Computed values

When VSe₂F₅ (space group P-1, no. 2) is calculated with r²SCAN+U+rVV10 shifted to the HSE06 gap, the static refractive index n(0) is 3.32, the optical permittivity ε_opt is 11.0, the long-wavelength birefringence is 3.162, the 589 nm birefringence is 2.323, the energy at which direct absorption first reaches 1 per micrometre is 1.00 eV and the computed absorption onset relative to the band gap is 0.14 eV.
We ran r²SCAN shifted to the HSE06 gap on cotunnite-type ThS₂ and found that its static refractive index n(0) is 2.84, its optical permittivity ε_opt is 8.06, its refractive index at a wavelength of 589 nm is 3.07, its long-wavelength birefringence is 0.020, its 589 nm birefringence is 0.047 and its energy at which direct absorption first reaches 1 per micrometre is 2.71 eV.
When C₂H₆ONCl (space group P2₁/m, no. 11) is calculated with r²SCAN+rVV10 shifted to the HSE06 gap, the static refractive index n(0) is 1.62, the optical permittivity ε_opt is 2.62, the refractive index at a wavelength of 589 nm is 1.64, the long-wavelength birefringence is 0.202, the 589 nm birefringence is 0.214 and the Abbe number V_d is 48.
We ran r²SCAN+rVV10 shifted to the HSE06 gap on C₁₄H₁₃IN₂O₃ (space group P-1, no. 2) and found that its static refractive index n(0) is 1.91, its optical permittivity ε_opt is 3.64, its refractive index at a wavelength of 589 nm is 2.03, its long-wavelength birefringence is 0.498, its 589 nm birefringence is 0.705 and its energy at which direct absorption first reaches 1 per micrometre is 3.12 eV.
When cubic perovskite CsHgF₃ is calculated with r²SCAN shifted to the HSE06 gap, the static refractive index n(0) is 1.67, the optical permittivity ε_opt is 2.78, the refractive index at a wavelength of 589 nm is 1.69, the energy at which direct absorption first reaches 1 per micrometre is 4.86 eV, the computed absorption onset relative to the band gap is 2.43 eV and the energy at which direct absorption first reaches 10 per micrometre is 5.35 eV.
When SrZnPdF6 (space group P312) is calculated with r²SCAN shifted to the HSE06 gap, the static refractive index n(0) is 1.51, the optical permittivity ε_opt is 2.29, the refractive index at a wavelength of 589 nm is 1.53, the long-wavelength birefringence is 0.026, the 589 nm birefringence is 0.028 and the Abbe number V_d is 60.
We ran r²SCAN+rVV10 shifted to the HSE06 gap on C₄H₉N (space group P2₁/c, no. 14) and found that its static refractive index n(0) is 1.59, its optical permittivity ε_opt is 2.53, its refractive index at a wavelength of 589 nm is 1.60, its long-wavelength birefringence is 0.009, its 589 nm birefringence is 0.010 and its Abbe number V_d is 67.
We ran r²SCAN+U shifted to the HSE06 gap on Na2PbCoO4 (space group I-4) and found that its static refractive index n(0) is 2.15, its optical permittivity ε_opt is 4.63, its refractive index at a wavelength of 589 nm is 2.33, its long-wavelength birefringence is 0.045, its 589 nm birefringence is 0.438 and its energy at which direct absorption first reaches 1 per micrometre is 1.24 eV.